- Pd5S2 (C2/c): r2SCAN meta-GGA spectral width of the hyperbolic regime 0.00 eV
- Ir2Ni3 (R-3m): r2SCAN meta-GGA spectral width of the hyperbolic regime 0.00 eV